Computed values

When AgIn₅Te₄S₄ [P4̄2m] is calculated with r²SCAN+rVV10, the largest acousto-optic figure of merit for longitudinal sound is 85.94 10⁻¹⁵ s³/kg, the largest Brillouin figure n⁷p²/ρv is 1645 10⁻⁹ m² s/kg, the change of the mean refractive index with pressure is 36.38 10⁻³ per GPa and the largest stress-optic coefficient is 43.79 per TPa.
When wurtzstannite Cu₂ZnSiSe₄ is calculated with r²SCAN+rVV10, the largest acousto-optic figure of merit for longitudinal sound is 15.03 10⁻¹⁵ s³/kg, the largest Brillouin figure n⁷p²/ρv is 136.1 10⁻⁹ m² s/kg, the change of the mean refractive index with pressure is -4.00 10⁻³ per GPa and the largest stress-optic coefficient is 28.2 per TPa.
We ran r²SCAN+rVV10 on Ge₃TeSe₂ [P3m1] and found that its largest acousto-optic figure of merit for longitudinal sound is 11444.5 10⁻¹⁵ s³/kg, its largest Brillouin figure n⁷p²/ρv is 448874 10⁻⁹ m² s/kg, its change of the mean refractive index with pressure is 361.74 10⁻³ per GPa and its largest stress-optic coefficient is 681.28 per TPa.
We ran r²SCAN+rVV10 on Cu₂AlBSe₄ [I4̄] and found that its largest acousto-optic figure of merit for longitudinal sound is 12.16 10⁻¹⁵ s³/kg, its largest Brillouin figure n⁷p²/ρv is 200.6 10⁻⁹ m² s/kg, its change of the mean refractive index with pressure is -0.85 10⁻³ per GPa and its largest stress-optic coefficient is 26.6 per TPa.
We ran r2SCAN on Na₂SO₄ [Fd3̄m] and found that its largest acousto-optic figure of merit for longitudinal sound is 0.38 10⁻¹⁵ s³/kg, its largest Brillouin figure n⁷p²/ρv is 22.3 10⁻⁹ m² s/kg, its change of the mean refractive index with pressure is 2.87 10⁻³ per GPa and its largest stress-optic coefficient is 2.26 per TPa.
When CaYO(BO₃) [Pnma] is calculated with r2SCAN, the largest acousto-optic figure of merit for longitudinal sound is 0.87 10⁻¹⁵ s³/kg, the largest Brillouin figure n⁷p²/ρv is 75.1 10⁻⁹ m² s/kg, the change of the mean refractive index with pressure is 2.82 10⁻³ per GPa and the largest stress-optic coefficient is 5.87 per TPa.
We ran r²SCAN+rVV10 on Ag₃AsS₄ [Pmn2₁] and found that its largest acousto-optic figure of merit for longitudinal sound is 45.62 10⁻¹⁵ s³/kg, its largest Brillouin figure n⁷p²/ρv is 1850 10⁻⁹ m² s/kg, its change of the mean refractive index with pressure is 18.09 10⁻³ per GPa and its largest stress-optic coefficient is 78.42 per TPa.
We ran r²SCAN+rVV10 on La₂O₂(CO₃) [Ama2] and found that its largest acousto-optic figure of merit for longitudinal sound is 1.14 10⁻¹⁵ s³/kg, its largest Brillouin figure n⁷p²/ρv is 61.8 10⁻⁹ m² s/kg, its change of the mean refractive index with pressure is 2.68 10⁻³ per GPa and its largest stress-optic coefficient is 2.60 per TPa.